Simulation summary

the reaction Al(CH3)3I* → Al(CH3)2I* + CH3* on Mo(111); harmonic transition-state theory on optB88-vdW//rev-vdW-DF2 (remark: the same calculation in rev-vdW-DF2 missed its lab check on barriers; only an estimate, as no saddle converged; further bonds break past the saddle); log10(k1/s⁻¹), forward step, T = 200 °C: 11.3; log10(k1/s⁻¹), forward step, T = 300 °C: 11.5; log10(k1/s⁻¹), forward step, T = 400 °C: 11.6; log10 of the reverse reaction rate per site in s⁻¹ at unit coverages and 300 °C: -0.7